According to r2SCAN+U+rVV10, a (012) slab of Pb₅Zr₅O₁₄ (space group No. 1) has a surface energy σ of 1.04 J/m².
At the r2SCAN+rVV10 level, a (100) slab of CsEuAsSe₃ (space group No. 14) shows a surface energy σ of 0.27 J/m².